Simulation summary

Within r2SCAN+U, Lu24Cu7MnO48 (P-1) (remark: the magnetic order is undecided) is found to have a magnetization M of 0.05 μ_B/atom.

γ-MoC (P-6m2) was studied in r2SCAN+rVV10, where its magnetization M equals 0.00 μ_B/atom.

Within r2SCAN, hexagonal HoPdAl (remark: 4f moments left out) is found to have a magnetization M of 0.00 μ_B/atom.

Within r2SCAN+rVV10, ordered In0.75Ga0.25P (#121) is found to have a magnetization M of 0.00 μ_B/atom.

Within r2SCAN+rVV10, BaBiO2(NO3) (#8) is found to have a magnetization M of 0.00 μ_B/atom.

Within r2SCAN, Ag2ZnSiSe3S (#8) is found to have a magnetization M of 0.00 μ_B/atom.

Zr3AuS (#63) was studied in r2SCAN+rVV10, where its magnetization M equals 0.00 μ_B/atom.

Within r2SCAN+rVV10, Ag2ZnSiS4 (#7) is found to have a magnetization M of 0.00 μ_B/atom.

Within r2SCAN, Sc4Pd3In (#166) is found to have a magnetization M of 0.00 μ_B/atom.

SrGaSn (#194) was studied in r2SCAN, where its magnetization M equals 0.00 μ_B/atom.

Bi16PdGe16Te47 (P1) was studied in r2SCAN+rVV10, where its magnetization M equals 0.00 μ_B/atom.

Within r2SCAN+rVV10, Na2ZnBr4 (#62) is found to have a magnetization M of 0.00 μ_B/atom.

ScHf5N4 (#12) was studied in PBEsol, where its magnetization M equals 0.00 μ_B/atom.

Within r2SCAN, V5SiB2 T2 phase is found to have a magnetization M of 0.00 μ_B/atom.

Tl3GeTe3 (P-1) was studied in r2SCAN, where its magnetization M equals 0.00 μ_B/atom.

BaCrN2 (Cmce) was studied in r2SCAN, where its magnetization M equals 0.00 μ_B/atom.